Calculated properties

Formula, Space group, Case, Method, Result
GaPd₂SrSi, #129, -, WC, electronic density of states near the Fermi level (within about 0.4 eV) 0.566 states/eV per atom
Ta8CuAuGa2, P422, 1 + 1 superlattice, WC, electronic density of states near the Fermi level (within about 0.4 eV) 0.674 states/eV per atom
CoCr₃NbTa, #10, (1+1) SL, r2SCAN meta-GGA, electronic density of states near the Fermi level (within about 0.4 eV) 0.886 states/eV per atom; spin polarization near the Fermi level -5.22 %; largest local spin magnetic moment μ_spin 1.444 μ_B
Zn₂RhMn, #123, -, DFT-LDA, electronic density of states near the Fermi level (within about 0.4 eV) 0.640 states/eV per atom; spin polarization near the Fermi level -47.52 %; largest local spin magnetic moment μ_spin 3.269 μ_B; magnetocrystalline anisotropy energy (positive for an easy axis) 0.059 meV per atom; magnetocrystalline anisotropy constant K (K > 0 for an easy axis) 0.714 MJ/m³; μ_orb of the most magnetic element 0.030 μ_B
ZnSr₃, #123, -, r2SCAN meta-GGA, electronic density of states near the Fermi level (within about 0.4 eV) 0.957 states/eV per atom
Al₂NiCoTi, #7, (2+2) SL, r2SCAN meta-GGA, electronic density of states near the Fermi level (within about 0.4 eV) 0.757 states/eV per atom; spin polarization near the Fermi level -17.06 %; largest local spin magnetic moment μ_spin 1.163 μ_B
ScLuSe₄, #129, (2+2) SL, r2SCAN meta-GGA, electronic density of states near the Fermi level (within about 0.4 eV) 0.150 states/eV per atom
InBiAs₂, #160, -, DFT-LDA, electronic density of states near the Fermi level (within about 0.4 eV) 0.482 states/eV per atom
Co3Ni3Pt2, Pmmn, 2 + 2 superlattice, DFT-LDA, electronic density of states near the Fermi level (within about 0.4 eV) 1.265 states/eV per atom; spin polarization near the Fermi level -37.57 %; largest local spin magnetic moment μ_spin 1.668 μ_B; magnetocrystalline anisotropy energy (positive for an easy axis) 0.313 meV per atom; magnetocrystalline anisotropy constant K (K > 0 for an easy axis) 4.432 MJ/m³; μ_orb of the most magnetic element 0.063 μ_B
Ta5Cu, P4/mmm, -, r2SCAN meta-GGA, electronic density of states near the Fermi level (within about 0.4 eV) 0.987 states/eV per atom
Sn₂Ti₃Zr₃, #187, (1+1) SL, DFT-LDA, electronic density of states near the Fermi level (within about 0.4 eV) 1.202 states/eV per atom
hexagonal WC, #187, -, mBEEF, electronic density of states near the Fermi level (within about 0.4 eV) 0.156 states/eV per atom
NiCoPtIr₃, #6, (1+1) SL, r2SCAN meta-GGA, electronic density of states near the Fermi level (within about 0.4 eV) 1.098 states/eV per atom; spin polarization near the Fermi level -21.54 %; largest local spin magnetic moment μ_spin 2.138 μ_B
In2AsP, P4/mmm, 3 + 3 superlattice, DFT (PBEsol), electronic density of states near the Fermi level (within about 0.4 eV) 0.482 states/eV per atom
TiCr2, Fd-3m, -, r2SCAN+rVV10, electronic density of states near the Fermi level (within about 0.4 eV) 0.575 states/eV per atom
ScSb, #194, -, rVV10, electronic density of states near the Fermi level (within about 0.4 eV) 0.255 states/eV per atom